First-principles data

formula	space group	case	functional	remark	result
NiAl	Pm-3m	dissolved Co, rich limits set by the pure elements or spontaneous vacancies, ignoring other compounds	RPBE on r2SCAN geometries	the same calculation in r2SCAN missed its lab check; this route is in doubt	Q (V_Ni mechanism, equilibrium, Ni-rich, from the most stable site) 3.86 eV; Q (V_Al mechanism, equilibrium, Ni-rich, from the most stable site) 2.59 eV; Q (V_Ni mechanism, equilibrium, Al-rich, from the most stable site) 2.82 eV; Q (V_Al mechanism, equilibrium, Al-rich, from the most stable site) 5.72 eV
NiSi	Pnma	dissolved Y, rich limits set by the pure elements or spontaneous vacancies, ignoring other compounds	RPBE on r2SCAN geometries	the same calculation in r2SCAN missed its lab check; this route is in doubt	Q (V_Ni mechanism, equilibrium, Ni-rich, from the most stable site) 5.43 eV; Q (V_Ni mechanism, equilibrium, Si-rich, from the most stable site) 2.65 eV